Computed values

DFT (r2SCAN) run on La2Pt3Zn4In [P-4m2] finished: interband part of Im ε(ω) at a photon energy of 0.5 eV = 79, interband part of Im ε(ω) at a photon energy of 0.75 eV = 47, interband part of Im ε(ω) at a photon energy of 1 eV = 36, interband part of Im ε(ω) at a photon energy of 1.25 eV = 27, interband part of Im ε(ω) at a photon energy of 1.5 eV = 20, interband part of Im ε(ω) at a photon energy of 2 eV = 13
DFT (r2SCAN) run on tetragonal intermetallic LaRhAgGa2 [P4/nmm, no. 129] finished: interband part of Im ε(ω) at a photon energy of 3 eV = 9.6, interband part of Im ε(ω) at a photon energy of 5 eV = 6.3
DFT (r2SCAN) run on orthorhombic intermetallic Ti2Ni2Ga [Immm, no. 71] finished: interband part of Im ε(ω) at a photon energy of 0.5 eV = 54, interband part of Im ε(ω) at a photon energy of 0.75 eV = 52, interband part of Im ε(ω) at a photon energy of 1 eV = 36, interband part of Im ε(ω) at a photon energy of 1.25 eV = 26, interband part of Im ε(ω) at a photon energy of 1.5 eV = 25, interband part of Im ε(ω) at a photon energy of 2 eV = 22
DFT (r2SCAN) run on monoclinic intermetallic Ca3Cu4Ga2 [C2/m, no. 12] finished: interband part of Im ε(ω) at a photon energy of 3 eV = 6.0, interband part of Im ε(ω) at a photon energy of 5 eV = 4.3
DFT (r2SCAN) run on orthorhombic intermetallic RuRh6Pt5 [Immm, no. 71] finished: interband part of Im ε(ω) at a photon energy of 0.5 eV = 227, interband part of Im ε(ω) at a photon energy of 0.75 eV = 102, interband part of Im ε(ω) at a photon energy of 1 eV = 65, interband part of Im ε(ω) at a photon energy of 1.25 eV = 49, interband part of Im ε(ω) at a photon energy of 1.5 eV = 41, interband part of Im ε(ω) at a photon energy of 2 eV = 27
DFT (r2SCAN) run on orthorhombic terbium iridium germanide (TbIrGe) [Pnma, no. 62] finished: interband part of Im ε(ω) at a photon energy of 3 eV = 14, interband part of Im ε(ω) at a photon energy of 5 eV = 9.1
r²SCAN+rVV10 run on hexagonal cesium scandium chloride (CsScCl3) [P63/mmc, no. 194] finished: interband part of Im ε(ω) at a photon energy of 3 eV = 0.21, interband part of Im ε(ω) at a photon energy of 5 eV = 0.28
DFT (r2SCAN) run on monoclinic Hf6CO [C2/m, no. 12] finished: interband part of Im ε(ω) at a photon energy of 3 eV = 12, interband part of Im ε(ω) at a photon energy of 5 eV = 7.7
DFT (r2SCAN) run on tetragonal intermetallic NiRu2Ga3 [P4/mmm, no. 123] finished: interband part of Im ε(ω) at a photon energy of 0.5 eV = 60, interband part of Im ε(ω) at a photon energy of 0.75 eV = 46, interband part of Im ε(ω) at a photon energy of 1 eV = 17, interband part of Im ε(ω) at a photon energy of 1.25 eV = 12, interband part of Im ε(ω) at a photon energy of 1.5 eV = 10, interband part of Im ε(ω) at a photon energy of 2 eV = 14
DFT (r2SCAN) run on CaMgPd2Ge2 [P-3m1] finished: interband part of Im ε(ω) at a photon energy of 0.5 eV = 13, interband part of Im ε(ω) at a photon energy of 0.75 eV = 43, interband part of Im ε(ω) at a photon energy of 1 eV = 22, interband part of Im ε(ω) at a photon energy of 1.25 eV = 16, interband part of Im ε(ω) at a photon energy of 1.5 eV = 13, interband part of Im ε(ω) at a photon energy of 2 eV = 11
DFT (r2SCAN) run on tetragonal intermetallic NbIn2 [P4/mmm, no. 123] finished: interband part of Im ε(ω) at a photon energy of 3 eV = 22, interband part of Im ε(ω) at a photon energy of 5 eV = 12
DFT (r2SCAN) run on YMg2Ag4Zn [R-3m] finished: interband part of Im ε(ω) at a photon energy of 3 eV = 11, interband part of Im ε(ω) at a photon energy of 5 eV = 5.2
DFT (r2SCAN) run on orthorhombic ordered Mg1.5Zn1.5Ag [Pmmm, no. 47] finished: interband part of Im ε(ω) at a photon energy of 0.5 eV = 78, interband part of Im ε(ω) at a photon energy of 0.75 eV = 40, interband part of Im ε(ω) at a photon energy of 1 eV = 37, interband part of Im ε(ω) at a photon energy of 1.25 eV = 43, interband part of Im ε(ω) at a photon energy of 1.5 eV = 37, interband part of Im ε(ω) at a photon energy of 2 eV = 23
DFT (r2SCAN) run on tetragonal calcium rhodium gallium silicide (Ca2Rh5Ga2Si) [P4/mbm, no. 127] finished: interband part of Im ε(ω) at a photon energy of 0.5 eV = 46, interband part of Im ε(ω) at a photon energy of 0.75 eV = 41, interband part of Im ε(ω) at a photon energy of 1 eV = 29, interband part of Im ε(ω) at a photon energy of 1.25 eV = 21, interband part of Im ε(ω) at a photon energy of 1.5 eV = 19, interband part of Im ε(ω) at a photon energy of 2 eV = 16
DFT (r2SCAN) run on tetragonal intermetallic Na2Au [I4/mcm, no. 140] finished: interband part of Im ε(ω) at a photon energy of 3 eV = 1.6, interband part of Im ε(ω) at a photon energy of 5 eV = 2.0
DFT (r2SCAN) run on Pd2Ag2Ga7 [C2/m] finished: interband part of Im ε(ω) at a photon energy of 0.5 eV = 100, interband part of Im ε(ω) at a photon energy of 0.75 eV = 81, interband part of Im ε(ω) at a photon energy of 1 eV = 60, interband part of Im ε(ω) at a photon energy of 1.25 eV = 50, interband part of Im ε(ω) at a photon energy of 1.5 eV = 41, interband part of Im ε(ω) at a photon energy of 2 eV = 29
DFT (r2SCAN) run on tetragonal intermetallic Ta2Nb3Au [P4/mmm, no. 123] finished: interband part of Im ε(ω) at a photon energy of 3 eV = 15, interband part of Im ε(ω) at a photon energy of 5 eV = 13
DFT (r2SCAN) run on Ta2Rh4Zn3 [C2/m] finished: interband part of Im ε(ω) at a photon energy of 3 eV = 21, interband part of Im ε(ω) at a photon energy of 5 eV = 11
DFT (r2SCAN) run on monoclinic intermetallic Nb4WRh [P2/m, no. 10] finished: interband part of Im ε(ω) at a photon energy of 3 eV = 18, interband part of Im ε(ω) at a photon energy of 5 eV = 17
DFT (r2SCAN) run on monoclinic intermetallic Zr2Cu7 [C2/m, no. 12] finished: interband part of Im ε(ω) at a photon energy of 3 eV = 13, interband part of Im ε(ω) at a photon energy of 5 eV = 8.0
DFT (r2SCAN) run on monoclinic intermetallic Ca3Mg4Cu2 [C2/m, no. 12] finished: interband part of Im ε(ω) at a photon energy of 0.5 eV = 103, interband part of Im ε(ω) at a photon energy of 0.75 eV = 67, interband part of Im ε(ω) at a photon energy of 1 eV = 35, interband part of Im ε(ω) at a photon energy of 1.25 eV = 21, interband part of Im ε(ω) at a photon energy of 1.5 eV = 14, interband part of Im ε(ω) at a photon energy of 2 eV = 8.0
DFT (r2SCAN) run on tetragonal Y5BSe4 [I4/m, no. 87] finished: interband part of Im ε(ω) at a photon energy of 0.5 eV = 12, interband part of Im ε(ω) at a photon energy of 0.75 eV = 3.6, interband part of Im ε(ω) at a photon energy of 1 eV = 2.8, interband part of Im ε(ω) at a photon energy of 1.25 eV = 2.6, interband part of Im ε(ω) at a photon energy of 1.5 eV = 5.5, interband part of Im ε(ω) at a photon energy of 2 eV = 5.6
DFT (r2SCAN) run on tetragonal In2AuAgPd2Zr2 [P-4m2, no. 115] finished: interband part of Im ε(ω) at a photon energy of 0.5 eV = 26, interband part of Im ε(ω) at a photon energy of 0.75 eV = 25, interband part of Im ε(ω) at a photon energy of 1 eV = 27, interband part of Im ε(ω) at a photon energy of 1.25 eV = 25, interband part of Im ε(ω) at a photon energy of 1.5 eV = 22, interband part of Im ε(ω) at a photon energy of 2 eV = 11
r²SCAN+rVV10 run on monoclinic tantalum nickel telluride (Ta2NiTe6) [C2/m, no. 12] finished: interband part of Im ε(ω) at a photon energy of 3 eV = 10, interband part of Im ε(ω) at a photon energy of 5 eV = 9.8
DFT (r2SCAN) run on tetragonal intermetallic La2PdAu3Sn4 [P-4m2, no. 115] finished: interband part of Im ε(ω) at a photon energy of 3 eV = 12, interband part of Im ε(ω) at a photon energy of 5 eV = 7.2
DFT (r2SCAN) run on CaPdSi2 [Cmcm] finished: interband part of Im ε(ω) at a photon energy of 3 eV = 11, interband part of Im ε(ω) at a photon energy of 5 eV = 6.7
DFT (r2SCAN) run on tetragonal palladium platinum antimonide (PdPt4Sb2) [P4/mmm, no. 123] finished: interband part of Im ε(ω) at a photon energy of 0.5 eV = 52, interband part of Im ε(ω) at a photon energy of 0.75 eV = 44, interband part of Im ε(ω) at a photon energy of 1 eV = 30, interband part of Im ε(ω) at a photon energy of 1.25 eV = 22, interband part of Im ε(ω) at a photon energy of 1.5 eV = 23, interband part of Im ε(ω) at a photon energy of 2 eV = 28
DFT (r2SCAN) run on orthorhombic intermetallic La8MgAl2 [Immm, no. 71] finished: interband part of Im ε(ω) at a photon energy of 3 eV = 9.2, interband part of Im ε(ω) at a photon energy of 5 eV = 4.3
DFT (r2SCAN) run on RhPd3Cu2 [P4/mmm] finished: interband part of Im ε(ω) at a photon energy of 3 eV = 12, interband part of Im ε(ω) at a photon energy of 5 eV = 5.5
DFT (r2SCAN) run on Ti4CoRh3 [P4/mmm] finished: interband part of Im ε(ω) at a photon energy of 0.5 eV = 94, interband part of Im ε(ω) at a photon energy of 0.75 eV = 48, interband part of Im ε(ω) at a photon energy of 1 eV = 34, interband part of Im ε(ω) at a photon energy of 1.25 eV = 30, interband part of Im ε(ω) at a photon energy of 1.5 eV = 25, interband part of Im ε(ω) at a photon energy of 2 eV = 16
DFT (r2SCAN) run on tetragonal manganese tin nitride (Mn7SnN2) [P4/mmm, no. 123] finished: interband part of Im ε(ω) at a photon energy of 0.5 eV = 54, interband part of Im ε(ω) at a photon energy of 0.75 eV = 30, interband part of Im ε(ω) at a photon energy of 1 eV = 22, interband part of Im ε(ω) at a photon energy of 1.25 eV = 19, interband part of Im ε(ω) at a photon energy of 1.5 eV = 18, interband part of Im ε(ω) at a photon energy of 2 eV = 16
DFT (r2SCAN) run on tetragonal calcium ruthenium gold nitride (Ca2RuAuN) [P4/mmm, no. 123] finished: interband part of Im ε(ω) at a photon energy of 0.5 eV = 65, interband part of Im ε(ω) at a photon energy of 0.75 eV = 46, interband part of Im ε(ω) at a photon energy of 1 eV = 31, interband part of Im ε(ω) at a photon energy of 1.25 eV = 18, interband part of Im ε(ω) at a photon energy of 1.5 eV = 12, interband part of Im ε(ω) at a photon energy of 2 eV = 9.8